formula & system & functional & remark & result \\
\hline
dried amorphous SiO$_{2}$ surface with strained, exposed Si and a free OH density of 1.4 nm⁻² & surface Si atom (bonded to 4 O, and to N of the adsorbate; 1.5 Å below the adsorbate-free surface's top heavy atom) beside intact adsorbed NMe3, adsorbed at an areal density of 0.69/nm² & PBEsol ΔSCF on r2SCAN+rVV10 geometries & its lab check passed, but had no case like this; one small patch, and a learned potential made the glass; the surface is metastable, as it has a lower form & Si 2p3/2 core-level binding energy (CLBE, from the surface's pre-adsorption vacuum level, aligned to one measured peak) 108.86 eV; E$_{B}$(Si 2p3/2) − E$_{B}$(substrate Si 2p3/2) 0.29 eV \\
Mo(110), with half a layer of O in threefold hollows (2×1) & Si atom (in C2H8NSi; bonded to 2 H and N, and to O of the surface) of reacted SiH3(NMe2) (split into C2H8NSi (on Mo and O) and H (on Mo)), coverage 0.89 per nm² & PBEsol ΔSCF on r2SCAN+rVV10 geometries & its lab check passed, but had no case like this; other products may be lower & silicon 2p3/2 electron binding energy below the Fermi level after calibration against a single experimental peak 101.67 eV \\
CoSi$_{2}$(111) (bare, Si-Co-Si termination) & surface Si atom (bonded to 3 Co and 2 Si, and to Cl and Mo of the adsorbate; 0.1 Å above the adsorbate-free surface's top heavy atom) beside intact adsorbed MoO2Cl2, adsorbed at an areal density of 0.91/nm² & PBEsol ΔSCF on r2SCAN+rVV10 geometries & its lab check passed, but had no case like this; partly dissociated, with a bond stretched by over 18% & silicon 2p3/2 electron binding energy below the Fermi level after calibration against a single experimental peak 99.84 eV; E$_{B}$(Si 2p3/2) − E$_{B}$(substrate Si 2p3/2) 0.27 eV \\
bare NiAl(110) & Si atom (bonded to 2 H, and to 2 Ni of the surface) of intact adsorbed SiH2I2, coverage 1.08 per nm² & RPBE ΔSCF on r2SCAN+rVV10 geometries & its lab check passed, but had no case like this; partly dissociated, with a bond stretched by over 18% & silicon 2p3/2 electron binding energy below the Fermi level after calibration against a single experimental peak 100.19 eV \\
fully H-covered Si(111) (one terminal H per top Si) & surface Si atom (bonded to H and 3 Si; 0.9 Å below the adsorbate-free surface's top heavy atom) beside reacted F2 (split into 2 × F (on Si)), adsorbed at an areal density of 0.87/nm² & r2SCAN ΔSCF on r2SCAN+rVV10 geometries & other products may be lower & Si 2p3/2 core-level binding energy (CLBE, from the surface's pre-adsorption vacuum level, aligned to one measured peak) 104.06 eV; E$_{B}$(Si 2p3/2) − E$_{B}$(substrate Si 2p3/2) 0.07 eV; initial-state component of the Si 2p3/2 binding energy shift with respect to the substrate line -0.13 eV; core-hole screening contribution to the Si 2p3/2 BE shift relative to the substrate signal 0.20 eV \\
(100)-oriented Si$_{0.5}$Ge$_{0.5}$ in the 2×1 dimer reconstruction with one chemisorbed H at every dimer atom & surface Si atom (bonded to H, Si and Ge, and to C of the adsorbate; level with the adsorbate-free surface's top heavy atom) beside reacted ZnEt2 (split into C2H5Zn (on Ge) and C2H5 (on Si)), adsorbed at an areal density of 0.82/nm² & HSE06 ΔSCF on r2SCAN+rVV10 geometries & its lab check passed, but had no case like this; one random arrangement of the alloy; other products may be lower & Si 2p3/2 core-level binding energy (CLBE, from the surface's pre-adsorption vacuum level, aligned to one measured peak) 104.34 eV; E$_{B}$(Si 2p3/2) − E$_{B}$(substrate Si 2p3/2) 0.34 eV \\
β-Si$_{3}$N$_{4}$ (0001) with surface densities of 6.0 nm⁻² for NH$_{2}$ and 6.0 nm⁻² for NH & Si atom (in SiH2; bonded to 2 H, and to N of the surface) of the adsorbed product of the step N-SiH3* + H → N-SiH2* + H2 (earlier: SiH3(NiPr2) binds at N-H and loses NiPr2 as HNiPr2), adsorbed at an areal density of 0.67/nm² & HSE06 ΔSCF on r2SCAN+rVV10 geometries & its lab check passed, but had no case like this; the product may have lower forms; less sure, as electrons probably drifted into a level that the hole pulls down & Si 2p3/2 core-level binding energy (CLBE, from the surface's pre-adsorption vacuum level, aligned to one measured peak) 104.88 eV; E$_{B}$(Si 2p3/2) − E$_{B}$(substrate Si 2p3/2) 0.20 eV \\
hydroxylated anatase TiO2(001), with 4.7 terminal OH per nm² & Si atom (in C5H16NSi, which has no bond to the surface; bonded to 3 C and N) of reacted SiMe3(NMe2) (turned into C5H16NSi (with H from the slab, with no bond to the surface)), coverage 0.78 per nm² & r2SCAN ΔSCF on r2SCAN+rVV10 geometries & its lab check passed, but had no case like this; the real surface's full reconstruction is left out; other products may be lower & Si 2p3/2 core-level binding energy (CLBE, from the surface's pre-adsorption vacuum level, aligned to one measured peak) 107.35 eV \\
bare NiSi(010), in the setting Pnma, whose b is the shortest axis & surface Si atom (bonded to 4 Ni and Si, and to O of the adsorbate; 0.2 Å above the adsorbate-free surface's top heavy atom) beside intact adsorbed OH, coverage 0.89 per nm² & PBEsol ΔSCF on r2SCAN+rVV10 geometries & its lab check passed, but had no case like this; the thin slab distorts; the surface is metastable, as it has a lower form & silicon 2p3/2 electron binding energy below the Fermi level after calibration against a single experimental peak 99.97 eV; E$_{B}$(Si 2p3/2) − E$_{B}$(substrate Si 2p3/2) 0.20 eV \\
bare TiN (100) substrate & Si atom (bonded to 2 H and 2 Cl, and to N of the surface) of intact adsorbed SiH2Cl2, adsorbed at an areal density of 0.86/nm² & RPBE ΔSCF on r2SCAN+rVV10 geometries & its lab check passed, but had no case like this; at best metastable, as a reacted form is lower & silicon 2p3/2 electron binding energy below the Fermi level after calibration against a single experimental peak 101.78 eV \\
hydrogen-terminated 4H-SiC(0001) with a single Si–H bond on every outermost Si atom & surface Si atom (bonded to 3 C, and to O of the adsorbate; level with the adsorbate-free surface's top heavy atom; one of 2 alike) beside reacted O3 (split into OH (with H from the slab, on Si) and HO2 (with H from the slab, on Si)), adsorbed at an areal density of 1.02/nm² & HSE06 ΔSCF on r2SCAN+rVV10 geometries & other products may be lower & Si 2p3/2 core-level binding energy (CLBE, from the surface's pre-adsorption vacuum level, aligned to one measured peak) 105.92 eV; E$_{B}$(Si 2p3/2) − E$_{B}$(substrate Si 2p3/2) 0.28 eV \\
bare W(110) & Si atom (in C3H7Si; bonded to C, and to 4 W of the surface) of reacted Si(nPr)Cl3 (split into C3H7Si (on W) and 3 × Cl (on W)), coverage 0.88 per nm² & PBEsol ΔSCF on r2SCAN+rVV10 geometries & its lab check passed, but had no case like this; other products may be lower & silicon 2p3/2 electron binding energy below the Fermi level after calibration against a single experimental peak 98.90 eV \\
bare Ru(0001) & Si atom (bonded to O and 3 C) of intact adsorbed SiMe3(OEt), coverage 0.99 per nm² & RPBE ΔSCF on r2SCAN+rVV10 geometries & its lab check passed, but had no case like this; at best metastable, as a reacted form is lower; the hole is probably overscreened in this small cell & silicon 2p3/2 electron binding energy below the Fermi level after calibration against a single experimental peak 101.28 eV \\
clean Al(111) & Si atom (bonded to 2 H and 2 Cl, and to Al of the surface) of intact adsorbed SiH2Cl2, adsorbed at an areal density of 0.91/nm² & PBEsol ΔSCF on r2SCAN+rVV10 geometries & its lab check passed, but had no case like this; partly dissociated, with a bond stretched by over 18%; at best metastable, as a reacted form is lower & silicon 2p3/2 electron binding energy below the Fermi level after calibration against a single experimental peak 100.37 eV \\
clean Cu(111) & Si atom (bonded to H and 3 N) of intact adsorbed SiH(NMe2)3, adsorbed at an areal density of 1.14/nm² & RPBE ΔSCF on r2SCAN+rVV10 geometries & its lab check passed, but had no case like this & silicon 2p3/2 electron binding energy below the Fermi level after calibration against a single experimental peak 101.15 eV \\
hydroxylated α-Al2O3(0001), with 15.3 bridging OH per nm² & Si atom (bonded to 2 H and 2 Cl, and to O of the surface) of intact adsorbed SiH2Cl2, coverage 0.73 per nm² & HSE06 ΔSCF on r2SCAN+rVV10 geometries & its lab check passed, but had no case like this; a bond of the surface opens & Si 2p3/2 core-level binding energy (CLBE, from the surface's pre-adsorption vacuum level, aligned to one measured peak) 106.41 eV \\